First-principles data

Zr3CdAl3 (space group P-6m2); DFT (r2SCAN); net magnetic moment 0.19 μB per atom
orthorhombic YLiO2 (space group Pnma); DFT-PBEsol; net magnetic moment 0.00 μB per atom
orthorhombic IrLaSb (space group Pnma); DFT (r2SCAN); net magnetic moment 0.00 μB per atom
monoclinic Pd8RhAs (space group C2/m); DFT-PBE; net magnetic moment 0.00 μB per atom
orthorhombic LaTe3 (lanthanum tritelluride) (space group Cmcm); r2SCAN+rVV10; net magnetic moment 0.00 μB per atom
orthorhombic Zn5Ni3Co2 (space group Cmmm); DFT (r2SCAN); net magnetic moment 0.00 μB per atom
ScTh2PSe4 (space group C2/c); r2SCAN+rVV10; net magnetic moment 0.00 μB per atom
hexagonal AlAuLa (space group P6_3/mmc); DFT (r2SCAN); net magnetic moment 0.00 μB per atom
hexagonal FeMnP; DFT (r2SCAN); net magnetic moment 1.50 μB per atom
Fe6PdInN2 (space group Fm-3m); DFT (r2SCAN) (remark: the magnetic order is undecided); net magnetic moment 1.55 μB per atom
tetragonal ZnLa2BaS5 (space group I4/mcm); DFT (r2SCAN); net magnetic moment 0.00 μB per atom
triclinic Y2O5Te (space group P-1); DFT-PBE; net magnetic moment 0.00 μB per atom
tetragonal Zn4Ir2Tm (space group P4_2/mnm); DFT (r2SCAN) (remark: 4f moments left out); net magnetic moment 0.00 μB per atom
CsTmZnTe3 (space group Cmcm); r2SCAN+rVV10 (remark: 4f moments left out); net magnetic moment 0.00 μB per atom
triclinic Na2SiSe3 (space group P-1); DFT (r2SCAN); net magnetic moment 0.00 μB per atom
CaHgF4 (space group P4/mmm); DFT (r2SCAN); net magnetic moment 0.00 μB per atom